First-principles data

Formula  Space group  Theory  Enthalpy of formation [eV per atom]  experiment
NH4N5  Pcca  r2SCAN+rVV10  0.0  -
chloraluminite (AlCl3·6H2O)  -  r2SCAN+rVV10  -1.3  formation enthalpy = -1.268 eV/atom (chloraluminite, 298.15 K)
CaFH2Rb  P4/mmm, No. 123  DFT-r2SCAN  -1.6  -
Hf2Zr  Cmcm, No. 63  DFT-r2SCAN  0.0  -
SrMg2Rh  Cmcm  DFT-r2SCAN  -0.3  -
YHfIn  P4/nmm  DFT-r2SCAN  -0.3  -
As4CoRu  P2/m, No. 10  DFT-r2SCAN  -0.3  -
C2H2KN9  P2_1/c, No. 14  r2SCAN+rVV10  0.0  -
Pb2S6TaTl3  C2/m, No. 12  r2SCAN+rVV10  -0.7  -
AsCl6NaRb2  I4/m, No. 87  r2SCAN+rVV10  -1.7  -
CsO4Rh2  Pmmn, No. 59  DFT-r2SCAN  -1.2  -
Cu2Li2NpS4  C2/m, No. 12  DFT-r2SCAN  -1.2  -
WO(AsO4)  C2/c  r2SCAN+U  -1.7  -
Ba2GaTe5Zr  Cmc2_1, No. 36  r2SCAN+rVV10  -1.3  -
AlFePt3  C2/c, No. 15  DFT-r2SCAN  -0.6  -
Br2I4In2Np  C2/m, No. 12  r2SCAN+U  -1.0  -
Au6Ca2Si3  P-62m, No. 189  DFT-r2SCAN  -0.5  -
Li4N8NpTa3  R-3m, No. 166  DFT-r2SCAN  -1.2  -
lanthanum diselenide  I4/mmm, No. 139  r2SCAN+rVV10  -2.0  -
AgMnTi2  P4/mmm, No. 123  DFT-r2SCAN  -0.1  -
Cu2In2O5  P2/c, No. 13  DFT-r2SCAN  -1.3  -
Ga2MgPt  Cmcm, No. 63  DFT-r2SCAN  -0.6  -
C10H8Cl4N2Re  Pc, No. 7  r2SCAN+rVV10  -0.2  -
CoGd2O5Ra  Immm, No. 71  r2SCAN+U  -3.0  -